[r2SCAN] Y3AsSe2 (Immm): crystallographic density D_x = 5.71 g/cc, formation energy with respect to competing phases = -1 meV per atom, cohesive energy = 5.38 eV/atom, DOS at E_F = 0.39 per eV per atom